{"formula": "Ge4 Si5 Sn3", "sg": "P3m1, #156", "case": "neutral Si vacancy defect (Vac_Si) (site 2 of 5), 36-site supercell, all Δμ = 0 relative to the elemental phases", "xc": "optB88-vdW", "remark": "doubtful: it includes the strain energy of another functional's geometry", "energy of formation [eV]": 0.40}
{"formula": "SnSi3Ge4", "sg": "R3m", "case": "neutral Ge vacancy (site 2 of 4), 32-atom cell", "xc": "revPBE", "remark": "doubtful", "electronic DOS in a window of about ±0.4 eV centered on the Fermi energy [states/eV per atom]": 0.179}
{"formula": "Co1 Mo1 Ti1", "sg": "Ima2, #46", "xc": "EAM (force field)", "lowest optical phonon frequency at Γ (imaginary shown as negative) [cm-1]": 133.4}
{"formula": "ordered PbS₀.₈Se₀.₂", "sg": "C2/m, #12", "xc": "PET-MAD-S 1.6 (machine-learned potential)", "formation enthalpy [eV/atom]": -0.70}
{"formula": "AlB2-type TaB₂", "sg": "P6/mmm, #191", "case": "substitutional Nb impurity at the Ta site (Nb_Ta), +0.75% biaxial strain in the (0001) plane, 1/8 doping", "xc": "PBEsol", "electronic DOS in a window of about ±0.4 eV centered on the Fermi energy [states/eV per atom]": 0.320}
{"formula": "rock salt PbS", "xc": "PBEsol", "remark": "doubtful: it includes the strain energy of another functional's geometry", "formation enthalpy [eV/atom]": -0.55, "measured": "formation enthalpy = -100.4 kJ/mol (298 K)"}
{"formula": "ordered PtSe₁.₇₅Te₀.₂₅", "case": "two-dimensional crystal", "xc": "PBEsol", "remark": "doubtful", "E_vac − E_VBM [eV]": 4.95}
{"formula": "S8 Sn3 V1", "sg": "P3̄m1, #164", "xc": "PET-OMat-S (machine-learned potential)", "remark": "doubtful: it includes the strain energy of another functional's geometry", "formation enthalpy [eV/atom]": -0.42}
{"formula": "ordered GeS₀.₅Se₀.₅", "sg": "Pmc2₁, #26", "xc": "rev-vdW-DF2", "a-axis length [angstrom]": 3.787, "b-axis lattice constant [angstrom]": 4.352, "c-axis lattice parameter [angstrom]": 10.77, "ρ_calc [g/cc]": 4.794, "average nearest-neighbor distance [angstrom]": 2.487, "mean interlayer distance [angstrom]": 5.387}
{"formula": "Al2 N1 P1", "sg": "P3m1, #156", "case": "(112̄0) face, 7.0 Å thick", "xc": "PBEsol+D3", "electron affinity (EA) [eV]": 3.77}
{"formula": "S2 W1", "case": "neutral W-on-S antisite defect (W_S) in a sheet, supercell size: 36 atoms", "xc": "PBE", "remark": "doubtful", "E_vac − E_VBM [eV]": 4.81}
{"formula": "ordered MgS₀.₅Te₀.₅", "sg": "P3m1, #156", "case": "neutral native Te interstitial (Teᵢ), supercell size: 32 atoms", "xc": "PBEsol", "calculated largest spacing between adjacent energy levels near the Fermi level [eV]": 1.379, "calculated energy gap between occupied and unoccupied states [eV]": 1.379}